1. SrHf3O6 (P4/mmm): GGA-PBE total density of states (TDOS) at EF 0.547 states/eV per atom
2. Cr2MoCN2 (Amm2), external pressure of 2 GPa: GGA-PBE total density of states (TDOS) at EF 0.604 states/eV per atom
3. Zr4In2BO (P-3m1), external pressure of 6 GPa: GGA-PBEsol total density of states (TDOS) at EF 0.453 states/eV per atom
4. NbMnCoIn (F-43m): DFT-LDA total density of states (TDOS) at EF 0.236 states/eV per atom, mean Fermi velocity ⟨vF⟩ 1.592 10⁵ m/s